Simulation summary

At the optB88-vdW level, Cs4SiGeS6 (space group Cm) shows an energy of mixing from Cs2SiS3 and Cs2GeS3 in the C2/m structure of 0.788 meV/atom.